{"formula": "BaTi₂N₃", "sg": "Immm", "xc": "DFT (r2SCAN)", "electron-phonon resistivity at 300 K [μΩ cm]": 52.3}
{"formula": "WMo₅", "sg": "C2/m", "xc": "DFT-PBEsol", "electron-phonon resistivity at 300 K [μΩ cm]": 5.6}
{"formula": "BaRh₂Sb", "sg": "R3̄m", "xc": "DFT-PBEsol", "electron-phonon resistivity at 300 K [μΩ cm]": 28.1}
{"formula": "Hf2MoAu", "sg": "Fm-3m", "xc": "DFT (r2SCAN)", "remark": "doubtful: two programs disagree under PBEsol", "electron-phonon resistivity at 300 K [μΩ cm]": 20.0}